Calculated properties

monoclinic hafnium oxide (P2₁/c, monoclinic), carbon-titanium pair (C_{O}–Ti_{Hf}), charge -1, spin 1/2, on the O site with 4 Hf at a mean 2.20 Å, about C1 symmetry, nucleus: O with 3 Hf at 2.09 to 2.22 Å and 1 Ti at 2.36 Å, 2.64 Å from the atom with the most spin by HSE (remark: this charge is never the stable one) -> oxygen-17 hyperfine interaction tensor eigenvalue closest to zero -11.0 MHz, ¹⁷O A-tensor eigenvalue of intermediate magnitude -11.1 MHz, principal component of A(¹⁷O) with the largest absolute value -22.8 MHz, core correction A_1c to the ¹⁷O Fermi-contact hyperfine coupling 2.89 MHz